Calculated properties

IrO₂(100)(O-terminated)/ZrO₂(001)/IrO₂(100)(O-terminated) supercell in short circuit, with ZrO₂ in the monoclinic P21/c phase, 8 cation planes thick, clamped to the polar phase's lattice, twofold axis a along the polar phase's long axis, rutile IrO2 strained to fit the film, single domain, at the narrower of its two interfaces / r²SCAN+rVV10 (remark: not checked against measurements; an electrode reconstructed; the film reconstructed here) / areal density of O(film)–Ir(electrode) contacts 8.8 per nm² / shortest O(film)–Ir(electrode) distance 1.95 Å / mean separation of film O and electrode Ir atoms in contact across the interface 2.06 Å / areal density of Zr(film)–O(electrode) contacts 10.0 per nm² / shortest Zr(film)–O(electrode) distance 2.02 Å / mean separation of film Zr and electrode O atoms in contact across the interface 2.23 Å